crystal; symmetry; method; result
PbMnCu2S4; I-42m, No. 121; MACE-MPA-0 (machine-learned potential); bulk modulus B_0 56 GPa
Ni2BeO4; Fd-3m, No. 227; PBE+U; volume 8.8 Å³/atom